Computed values

## YNiCu₃ in Cmcm
r2SCAN results
real part of the dielectric constant at a wavelength of 633 nm: -5.4
imaginary relative permittivity (2nk) at 633 nm: 17

## Cr₂Ni₃Rh₃ in Pmmm
r2SCAN results
Im ε_inter at ħω = 0.5 eV: 99
Im ε_inter at ħω = 0.75 eV: 51
Im ε_inter at ħω = 1 eV: 39
Im ε_inter at ħω = 1.25 eV: 38
Im ε_inter at ħω = 1.5 eV: 39
Im ε_inter at ħω = 2 eV: 45

## Mg₂Pd₅Al in Pbam
r2SCAN results
palladium 4d occupation number per atom: 9.5
EF-referenced center of mass of the occupied Pd 4d partial DOS: -2.97 eV
aluminum 3p occupation number per atom: 2.3
EF-referenced center of mass of the occupied Al 3p partial DOS: -3.47 eV

## Ra₃Os₂O₉ in R3̄m
r2SCAN results
Os–O nearest-neighbor distance: 1.84 Å
Ra–O nearest-neighbor distance: 2.82 Å